Calculated properties

Formula; Case; Method; Remark; Result
SnS-type SnSe monolayer; at +2% strain along the armchair axis with the other axis held, relaxed from a polar start; r²SCAN+rVV10; not checked against measurements; "valence band maximum relative to the vacuum above (at 0.78 of the way from Γ to X) -4.733 eV; EC − E_vac,top at 0.80 of the Γ→Y path -3.292 eV"
an antiparallel bilayer of ZrS2 on H-MoTe2 in AbA CbA stacking; sites lettered from the bottom, anions in capitals, strained to a common lattice; r²SCAN+rVV10; "not checked against measurements; rough, as the gap is nearly or fully closed"; "VBM at K relative to the vacuum level above -5.447 eV; proportion of the valence-band-edge state localised in layer 1 from the bottom 100 %; proportion of the valence-band-edge state localised in layer 2 from the bottom 0.00 %; vacuum-aligned CBM at M (top-side vacuum reference) -5.406 eV; contribution of layer 1 from the bottom to the conduction band minimum 4 %; contribution of layer 2 from the bottom to the conduction band minimum 96 %"
ML MoSe2/ML Ga2Se3 vdW heterostructure (Ga2Se3 in the polar α-In2Se3 phase); 2×2 on √3×√3 cells, rotated by 30°, the polar layer strained to fit, the polar layer's dipole towards MoSe2, which lies on its fourfold side; r²SCAN+rVV10; not checked against measurements; "valence band maximum relative to the vacuum above (at 0.50 of the way from Γ to K in the supercell's folded zone) -5.254 eV; proportion of the valence-band-edge state localised in layer 1 from the bottom 100 %; proportion of the valence-band-edge state localised in layer 2 from the bottom 0.00 %; conduction band minimum relative to the vacuum above (at K in the supercell's folded zone) -3.999 eV; contribution of layer 1 from the bottom to the conduction band minimum 0.00 %; contribution of layer 2 from the bottom to the conduction band minimum 100 %"
4-layer stack of BN in Ab Ba Ac Ca stacking; sites lettered from the bottom, anions in capitals; rev-vdW-DF2; not checked against measurements; "valence-band maximum (VBM) vs. vacuum above the slab -5.897 eV; vacuum-aligned CBM (top-side vacuum reference) -1.730 eV"